HSE06-D3(BJ) on r²SCAN+rVV10 geometries predicts that a bilayer of BiTeBr (Te-Bi-Br from the bottom) on BiTeBr (Br-Bi-Te from the bottom) in AcB BaC stacking (stacking written from the bottom layer up, anion sites capitalized) (remark: not checked against measurements; sensitive to the layer spacing, which this method didn't relax) has an energy relative to AcB CbA stacking of 157.14 meV per unit cell.